{"formula": "AgCu₂Ga", "sg": "F-43m", "xc": "DFT (PBEsol)", "remark": "without LO-TO splitting", "ω_max(Γ) [cm^-1]": 191}
{"formula": "MgSnN₂", "sg": "R3m", "case": "pressure: 10 GPa", "xc": "DFT (PBE)", "lowest zone-centre optic mode frequency (negative when imaginary) [cm^-1]": 111.9}